First-principles data

At the LDA level, zinc blende Zn0.67Mg0.33O with Y on 12.5% of the cation sites and compensating vacancies on 6.25% of the cation sites (stress-free, one quasi-random Zn23Mg16Y6O48 cell) (remark: not checked against measurements) shows an energy above the wurtzite phase of 30.3 meV per formula unit. According to HSE06 on r²SCAN+rVV10 geometries, (Li, Hf)-codoped AlN in the rocksalt structure (8.33% and 16.7% of cation sites, respectively) (fully relaxed Al36Hf8Li4N48 supercell, one special quasi-random structure) (remark: the same calculation in r2SCAN+rVV10 missed its lab check) has an energy above the wurtzite phase of 152.5 meV per formula unit. At the HSE06 on r²SCAN+rVV10 geometries level, Mg-doped layered hexagonal BeO (4.17% of cation sites, layers held flat) (fully relaxed Be46Mg2O48 supercell, one special quasi-random structure) (remark: not checked against measurements) shows an energy above the wurtzite phase of 259.4 meV per formula unit. At the r²SCAN+rVV10 level, B3-type Zn0.67Mg0.33O:Al with cation-site occupancies of 12.5% Al and 6.25% compensating vacancies (fully relaxed Zn23Mg16Al6O48 supercell, one special quasi-random structure) (remark: not checked against measurements) shows an energy above the wurtzite phase of 47.1 meV per formula unit. According to PBEsol, (B, Y)-codoped AlN in the rocksalt structure (4.17% and 4.17% of cation sites, respectively) (fully relaxed Al44B2Y2N48 supercell, one special quasi-random structure) (remark: the same calculation in r2SCAN+rVV10 missed its lab check) has an energy above the wurtzite phase of 263.9 meV per formula unit. According to HSE06 on r²SCAN+rVV10 geometries, Co-doped layered hexagonal ZnO (8.33% of cation sites, layers held flat) (fully relaxed Zn44Co4O48 supercell, one special quasi-random structure) (remark: not checked against measurements; a structure has almost no gap, so the k-mesh may be too coarse) has an energy above the wurtzite phase of 133.2 meV per formula unit. According to r²SCAN+rVV10, (Be, Hf)-codoped AlN in the rocksalt structure (12.5% and 12.5% of cation sites, respectively) (fully relaxed Al36Be6Hf6N48 supercell, one special quasi-random structure) (remark: this method missed its lab check) has an energy above the wurtzite phase of 234.1 meV per formula unit. At the LDA level, planar-constrained hexagonal h-AlN with 8.33% of the cations replaced by Mg and 8.33% by Sn (fully relaxed Al40Mg4Sn4N48 supercell, one special quasi-random structure) (remark: not checked against measurements) shows an energy above the wurtzite phase of 186.0 meV per formula unit. According to PBEsol, zinc blende GaN with Be on 4.17% of the cation sites and Zr on 4.17% of the cation sites (stress-free, one quasi-random Ga44Be2Zr2N48 cell) (remark: not checked against measurements) has an energy above the wurtzite phase of 22.9 meV per formula unit. At the r²SCAN+rVV10 level, rock salt ZnO with La on 8.33% of the cation sites and compensating vacancies on 4.17% of the cation sites (stress-free, one quasi-random Zn42La4O48 cell) (remark: this method missed its lab check) shows an energy above the wurtzite phase of 127.4 meV per formula unit. At the r²SCAN level, B3 (zinc blende) AlN substitutionally doped with 2.08 cation% Ca and 2.08 anion% O (fully relaxed Al47CaN47O supercell, one special quasi-random structure) (remark: not checked against measurements) shows an energy above the wurtzite phase of 54.0 meV per formula unit. At the LDA level, planar-constrained hexagonal h-GaN with 12.5% of the cations replaced by Sr and 12.5% by Hf (fully relaxed Ga36Sr6Hf6N48 supercell, one special quasi-random structure) (remark: not checked against measurements) shows an energy above the wurtzite phase of 311.9 meV per formula unit. At the HSE06 on r²SCAN+rVV10 geometries level, zinc blende AlN co-doped with 8.33% In and 8.33% La on the cation sites (fully relaxed Al40In4La4N48 supercell, one special quasi-random structure) (remark: not checked against measurements) shows an energy above the wurtzite phase of 50.0 meV per formula unit. According to r²SCAN, planar-constrained hexagonal h-AlN with 8.33% of the cations replaced by Be and 8.33% by Hf (fully relaxed Al40Be4Hf4N48 supercell, one special quasi-random structure) (remark: not checked against measurements) has an energy above the wurtzite phase of 183.3 meV per formula unit. At the LDA level, (Be, Ge)-codoped AlN in the rocksalt structure (4.17% and 4.17% of cation sites, respectively) (fully relaxed Al44Be2Ge2N48 supercell, one special quasi-random structure) (remark: the same calculation in r2SCAN+rVV10 missed its lab check) shows an energy above the wurtzite phase of 253.9 meV per formula unit. According to LDA, zinc blende AlN co-doped with 25% Mg and 25% Hf on the cation sites (fully relaxed Al24Mg12Hf12N48 supercell, one special quasi-random structure) (remark: not checked against measurements) has an energy above the wurtzite phase of 40.5 meV per formula unit.